[rev-vdW-DF2] SiH2Cl2 adsorbed on Si-terminated Mo3Si(110) precovered with 7.4 Br per nm², 1.35 nm² cell: length of the Cl–Si bond in the adsorbed state = 2.06 Å, length of the Si–H bond in the adsorbed state = 1.48 Å